crystal	system	functional	remark	²⁵Mg Fermi contact term a_iso [MHz]	anisotropic ²⁵Mg hyperfine coupling constant b (A∥ = a + 2b) [MHz]
low quartz (silicon dioxide)	Na interstitial neighboring a Mg atom occupying a Si lattice site, charge 0, spin 1/2, about C1 symmetry, nucleus: Mg with 4 O at 1.82 to 1.97 Å, part of the defect, 1.97 Å from the atom with the most spin	PBEsol on HSE06 geometries	the isotropic part lacks core polarization	3.24	0.16
gallium(III) nitride	Mg atom occupying a Ga lattice site neighboring a Cd atom occupying a Ga lattice site, charge 0, spin 1, about Cs symmetry, nucleus: Mg with 4 N at 2.02 to 2.06 Å, part of the defect, 2.06 Å from the atom with the most spin	DD-PBE0 on HSE06 geometries	the isotropic part lacks core polarization	2.31	-0.29